DFT results

Compound, Space group, Theory, Result
Ba4PBr5, Immm, DFT (PBEsol), VRH shear modulus G 11.69 GPa; Hill-averaged Young's modulus 29.89 GPa; highest Γ-point phonon frequency of the simulation cell 200.6 cm^-1; Poisson's ratio (Hill) 0.279; longitudinal wave velocity of the polycrystalline aggregate 2.989 km/s; polycrystalline shear wave velocity 1.656 km/s
cesium strontium calcium hydride (Cs2SrCaH6), Fm-3m, PET-MAD-S 1.6 (machine-learned potential), VRH shear modulus G 18.53 GPa; Hill-averaged Young's modulus 42.94 GPa; C11 52.51 GPa; C12 5.17 GPa; C44 15.72 GPa; Poisson's ratio (Hill) 0.158
potassium gold oxide (KAuO), I4/mmm, MACE-MPA-0 (machine-learned potential), VRH shear modulus G 14.98 GPa; Hill-averaged Young's modulus 38.80 GPa; C11 63.18 GPa; C12 23.91 GPa; C13 13.82 GPa; C33 56.26 GPa
Mn3ReGa4Si4, I4mm, PET-OMat-S (machine-learned potential), VRH shear modulus G 108.7 GPa; Hill-averaged Young's modulus 268.6 GPa; highest Γ-point phonon frequency of the simulation cell 445.1 cm^-1; enthalpy of mixing ΔH_mix from the P4/nmm end members ReGaSi and MnGaSi 16.94 meV atom⁻¹; Poisson's ratio (Hill) 0.236; longitudinal wave velocity of the polycrystalline aggregate 6.284 km/s
SnPd2Mg2Sr2Ge3, C2, PET-OMat-S (machine-learned potential), VRH shear modulus G 30.90 GPa; Hill-averaged Young's modulus 78.65 GPa; highest Γ-point phonon frequency of the simulation cell 271.6 cm^-1; enthalpy of mixing ΔH_mix from the I-4m2 end members SrMgPdGe2 and SrMgPdSn2 4.528 meV atom⁻¹; Poisson's ratio (Hill) 0.273; longitudinal wave velocity of the polycrystalline aggregate 4.152 km/s
lutetium gallium niobium oxide (LuGaNb2O8), Cm, MACE-MPA-0 (machine-learned potential), VRH shear modulus G 45.28 GPa; Hill-averaged Young's modulus 122.6 GPa; highest Γ-point phonon frequency of the simulation cell 861.9 cm^-1; Poisson's ratio (Hill) 0.354; longitudinal wave velocity of the polycrystalline aggregate 6.050 km/s; polycrystalline shear wave velocity 2.879 km/s
SnZrSe2Te2, C2/m, PET-MAD-S 1.6 (machine-learned potential), VRH shear modulus G 11.39 GPa; Hill-averaged Young's modulus 28.57 GPa; Poisson's ratio (Hill) 0.254; longitudinal wave velocity of the polycrystalline aggregate 2.467 km/s; polycrystalline shear wave velocity 1.416 km/s; Debye temperature (elastic) 150.1 K
calcium silver arsenide (Ca2AgAs), Fm-3m, DFT (PBEsol), VRH shear modulus G 30.72 GPa; Hill-averaged Young's modulus 76.70 GPa; C11 100.7 GPa; C12 25.86 GPa; C44 26.91 GPa; Poisson's ratio (Hill) 0.248